First-principles data

1. Ba3Al2Bi4 (C2/c), temperature: 900, bands: hse06, carriers: holes, doping: 19: AMSET without the carriers' screening of phonons (r2SCAN's bands fitted to HSE06's, with spin-orbit coupling) AMSET thermopower at 900 K for 10¹⁹ cm⁻³ hole doping 236 μV/K, peak thermoelectric power factor (PF) for holes calculated with AMSET at 900 K 5.6 μW/(cm K²), p-type PF_max (AMSET, best axis, 900 K) 6.8 μW/(cm K²), best-to-worst-axis S²σ ratio at 900 K from AMSET, at the hole concentration that maximises the best-axis S²σ 1.3, maximum p-type thermoelectric figure of merit at 900 K (assumed κ_L) 0.33
2. TcPdAs6 (Pn-3): r2SCAN, Reuss's bound at 300 K B_R (300 K, r2SCAN) 111.2 GPa